Formula & Symmetry & Functional & Lowest optical phonon at the zone centre (negative if imaginary) [cm⁻¹] \\
\hline
Fr3RbAg4 & Pmmm & DFT-HSE06 & 17.02 \\
rhombohedral C3 N2 Nb1 Zr4 & R-3m & SevenNet-0 (machine-learned potential) & 84.13 \\